First-principles data

When As2 Ga2 In3 P3 (space group Imm2) is calculated with MACE-MPA-0+D3(BJ) (machine-learned potential) (remark: without LO-TO splitting), the highest phonon wavenumber at q = 0 (without LO–TO splitting) is 342 cm^-1.
We ran r2SCAN on HfF4 (space group Fdd2) (remark: without LO-TO splitting) and found that its highest phonon wavenumber at q = 0 (without LO–TO splitting) is 666 cm^-1.
When Heusler MnCo₂Si (space group Fm3̄m) ((001) biaxial strain, ε = +0.5%) is calculated with HSE06 (remark: without LO-TO splitting), the highest phonon wavenumber at q = 0 (without LO–TO splitting) is 313 cm^-1.
When Ru2 Y2 Zn1 (space group Immm) is calculated with r2SCAN (remark: without LO-TO splitting), the highest phonon wavenumber at q = 0 (without LO–TO splitting) is 210 cm^-1.
We ran SevenNet-0 (machine-learned potential) on Cu2 Ti3 (space group I4/mmm) (remark: without LO-TO splitting) and found that its highest phonon wavenumber at q = 0 (without LO–TO splitting) is 226 cm^-1.
We ran PBEsol on Ba2 N1 Sb1 Sr1 (space group P4/mmm) (remark: without LO-TO splitting) and found that its highest phonon wavenumber at q = 0 (without LO–TO splitting) is 139 cm^-1.
When W2Pt3 (space group I4/mmm) is calculated with HSE06 (remark: without LO-TO splitting), the highest phonon wavenumber at q = 0 (without LO–TO splitting) is 200 cm^-1.
When Cd1 Hg4 S1 Se1 Te3 (space group Cm) is calculated with PBEsol (remark: without LO-TO splitting), the highest phonon wavenumber at q = 0 (without LO–TO splitting) is 233 cm^-1.
When L12 MnPt₃ (space group Pm3̄m) is calculated with r2SCAN (remark: without LO-TO splitting), the highest phonon wavenumber at q = 0 (without LO–TO splitting) is 208 cm^-1.
We ran N12 on InTe (space group Fm-3m) (-3% uniaxial strain along [111]) (remark: without LO-TO splitting) and found that its highest phonon wavenumber at q = 0 (without LO–TO splitting) is 78 cm^-1.
We ran rVV10 on Hf2TiTe6 (space group P-3m1) (-1% biaxial strain in the (0001) plane) (remark: without LO-TO splitting) and found that its highest phonon wavenumber at q = 0 (without LO–TO splitting) is 240 cm^-1.
We ran LDA on Al1 As2 Ga2 N1 (space group Imm2) (uniaxial [100] strain of +2.25%) (remark: without LO-TO splitting) and found that its highest phonon wavenumber at q = 0 (without LO–TO splitting) is 449 cm^-1.
We ran PET-OMAD-S (machine-learned potential) on ScPt2Ag (space group P4/mmm) (remark: without LO-TO splitting) and found that its highest phonon wavenumber at q = 0 (without LO–TO splitting) is 248 cm^-1.
When Ag3 Cs3 Sb2 (space group R3̄m) is calculated with PBEsol (remark: without LO-TO splitting), the highest phonon wavenumber at q = 0 (without LO–TO splitting) is 200 cm^-1.
We ran PBEsol on Ag1 As2 In3 S2 (space group P4̄m2) (external pressure of 4.5 GPa) (remark: without LO-TO splitting) and found that its highest phonon wavenumber at q = 0 (without LO–TO splitting) is 306 cm^-1.
When Bi1 In2 S1 (space group R3̄m) is calculated with PET-OMat-S (machine-learned potential) (remark: without LO-TO splitting), the highest phonon wavenumber at q = 0 (without LO–TO splitting) is 113 cm^-1.
When TiMoWAl (space group P4mm) is calculated with PBEsol (remark: without LO-TO splitting), the highest phonon wavenumber at q = 0 (without LO–TO splitting) is 324 cm^-1.
We ran r2SCAN on LiRuF6 (space group R-3) (remark: without LO-TO splitting) and found that its highest phonon wavenumber at q = 0 (without LO–TO splitting) is 663 cm^-1.
When BaMgBiF (space group P4/nmm) is calculated with PBEsol (remark: without LO-TO splitting), the highest phonon wavenumber at q = 0 (without LO–TO splitting) is 268 cm^-1.
When NiAs-type PdTe ((0001) biaxial strain, ε = -0.5%) is calculated with PET-OMat-S (machine-learned potential) (remark: without LO-TO splitting), the highest phonon wavenumber at q = 0 (without LO–TO splitting) is 163 cm^-1.
We ran HSE06 on CsRb2Ir3Se6 (space group Cm) (on the lattice of CsRb2Ir3S6) (remark: without LO-TO splitting) and found that its highest phonon wavenumber at q = 0 (without LO–TO splitting) is 266 cm^-1.
We ran MACE-MPA-0 (machine-learned potential) on Au5 Nb1 (space group Cmmm) (uniaxial [001] strain of -2.4%) (remark: doubtful: it relaxed to a cell whose proportions differ from the given one's by over 8%; without LO-TO splitting) and found that its highest phonon wavenumber at q = 0 (without LO–TO splitting) is 147 cm^-1.
We ran CHGNet 0.3.0 (machine-learned potential) on Cd1 Se4 Te1 Zn4 (space group R3m) (remark: without LO-TO splitting) and found that its highest phonon wavenumber at q = 0 (without LO–TO splitting) is 188 cm^-1.
We ran r2SCAN on BaPdZn2Al (space group Imm2) (at 2 GPa) (remark: without LO-TO splitting) and found that its highest phonon wavenumber at q = 0 (without LO–TO splitting) is 283 cm^-1.